crystal, space group, method, spontaneous weak-ferromagnetic magnetisation μ_0M [mT]
strontium technetium oxide SrTcO₃, Pnma, r²SCAN, 7.6